First-principles data

Within r²SCAN, ordered Zr0.5Ti0.5PtSi in P-4m2 ((100) plane strained biaxially by -0.8%) is found to have a c-axis lattice parameter of 5.947 Å, a D_calc of 9.127 g/cm^3, an average nearest-neighbour interatomic distance of 2.564 Å, a shortest Pt nearest-neighbour distance of 2.531 Å, a longest Pt–X distance (X = first-shell neighbor) of 2.642 Å and an out-of-plane strain ε_⊥ for the (100) orientation of 0.665 %.

Within MS2, MgZrAuZn in F-43m is found to have a volume per atom of 17.8 Å³/atom.